Ag3Te in Pm-3m, neutral Ag vacancy, 32-atom cell, Ag-rich; r²SCAN (remark: doubtful); defect formation energy -0.10 eV